Calculated properties

Compound & Space group & System & Theory & Donor level below the CBM [eV] & Deepest defect level measured from the nearest band edge [eV] & Acceptor ionization energy [eV] & H⁺ interstitial formation energy at the valence band edge [eV] \\
\hline
CuHgBeAlTe$_4$ & I$\bar{4}$ & H in an interstitial position & r2SCAN, against HSE06's band edges & 1.07 & 0.75 & 0.75 & 1.15 \\